First-principles data

Task: estimate the r2SCAN result for Sr$_4$CdSnP$_2$As$_2$ (space group Pm, #6).
Answer: mean distance between the tin site and the 3 closest atoms 2.716 Å

Q: What does r2SCAN give for SrH$_2$SnO$_2$BrCl (space group Cm, #8)?
A: The mean distance between the tin site and the 3 closest atoms is 2.250 Å.